{"formula": "P63/mmc Sr(10-11) on P-4m2 AlGaAs2(100) [zincblende (110)]", "xc": "r2SCAN+rVV10 with HSE06 band edges", "remark": "this method failed a lab check: a barrier's change between two metals on one substrate", "electron barrier [eV]": 1.03, "hole barrier [eV]": 0.716}
{"formula": "Zr5Ge3(10-10) [P6_3/mcm]/Ag2SO4(011) [Fddd]", "xc": "r2SCAN+rVV10 with HSE06 band edges", "remark": "this method failed a lab check: a barrier's change between two metals on one substrate", "electron barrier [eV]": 0.152, "hole barrier [eV]": 3.01}
{"formula": "SrHg(100) [Pm-3m]/NaCl(100) [Fm-3m], coincidence cell 2", "xc": "r2SCAN+rVV10 with HSE06 band edges", "remark": "this method failed a lab check: a barrier's change between two metals on one substrate", "electron barrier [eV]": 2.40, "hole barrier [eV]": 4.28}
{"formula": "VN(100) [Fm-3m]/RbErS2(10-14) [R-3m], coincidence cell 2", "xc": "r2SCAN+rVV10 with HSE06 band edges", "remark": "this method failed a lab check: a barrier's change between two metals on one substrate; 4f levels left out", "electron barrier [eV]": 0.996, "hole barrier [eV]": 2.17}
{"formula": "Bi(0001) [R-3m]/LaCuO2(01-12) [R-3m]", "xc": "r2SCAN+rVV10 with HSE06 band edges", "remark": "this method failed a lab check: a barrier's change between two metals on one substrate", "electron barrier [eV]": 1.96, "hole barrier [eV]": 1.85}
{"formula": "monolayer PtSe2 on Cr(100)", "xc": "r2SCAN+rVV10 with HSE06 band edges", "remark": "the sheet didn't stay whole; this method failed a lab check: a barrier's change between two contacts, against spectra", "electron barrier [eV]": 2.14, "hole barrier [eV]": -0.399}
{"formula": "ML BiOBr contacted by Al(110)", "xc": "r2SCAN+rVV10 with HSE06 band edges", "remark": "this method failed a lab check: a barrier's change between two contacts, against spectra", "electron barrier [eV]": -0.515, "hole barrier [eV]": 3.63}
{"formula": "ErMg(110) [Pm-3m]/YAlO3(001) [Pnma]", "xc": "r2SCAN+rVV10 with HSE06 band edges", "remark": "this method failed a lab check: a barrier's change between two metals on one substrate; 4f levels left out", "electron barrier [eV]": 2.60, "hole barrier [eV]": 4.76}
{"formula": "Fm-3m Al(110) on Pm-3m Ca3PN(110), fit 2", "xc": "r2SCAN+rVV10 with HSE06 band edges", "remark": "this method failed a lab check: a barrier's change between two metals on one substrate", "electron barrier [eV]": 0.802, "hole barrier [eV]": 0.816}
{"formula": "Nb0.8Si0.2O2.4–4H-SiC interface", "xc": "r2SCAN with hybrid band edges", "remark": "a learned potential made the glass; this method failed a lab check: barrier for electrons", "electron barrier [eV]": -0.0660}
{"formula": "Ti contact to CdS(0001)", "xc": "r2SCAN with HSE06 band edges", "remark": "this method failed a lab check: a barrier's change between two contacts on one III–V crystal; this method failed a lab check: a barrier's change between two nitrides or other such compounds on Si or Ge", "electron barrier [eV]": -0.375, "hole barrier [eV]": 2.54, "lab value": "Ti on CdS: Schottky barrier for electrons = 0.84 eV (n-type)"}
{"formula": "Cu(111) [Fm-3m]/Mg4Ta2O9(0001) [P-3c1]", "xc": "r2SCAN+rVV10 with HSE06 band edges", "remark": "this method failed a lab check: a barrier's change between two metals on one substrate", "electron barrier [eV]": 2.92, "hole barrier [eV]": 2.97}